crystal; space group; case; theory; calculated smallest direct gap [eV]
TiGe; F-43m, no. 216; lattice fixed to that of SnGe; MS2; 0.470